DFT results

DFT-PBEsol gives BaAsF [Cmcm, No. 63] (under biaxial strain of -2% in the (001) plane) a strain energy E_s of 6.298 meV/atom and a ⟨σ_∥⟩ (tension positive) of -2.258 GPa.
PET-MAD-S 1.6 (machine-learned potential) gives Zr2Se [P63/mmc] (+1.5% biaxial strain in the (11-20) plane, other dimensions held) a strain energy E_s of 7.526 meV/atom and a ⟨σ_∥⟩ (tension positive) of 3.630 GPa.